Crystal  Space group  Method  Result
Si5As3H  #164  r2SCAN+rVV10  volume 21.2 Å³/atom
TcZnCu2O6  #69  DFT (r2SCAN)  net moment 0.00 μB/atom